Simulation summary

Within PBEsol, a (010) slab of double perovskite MgLa2TiO6 (5.6 Å thick film) is found to have an E_vac − E_VBM of 5.25 eV.
Within PBE, a (11-20) slab of CuPt-ordered In0.5Al0.5P (4.0 Å thick film) is found to have an E_vac − E_VBM of 5.75 eV.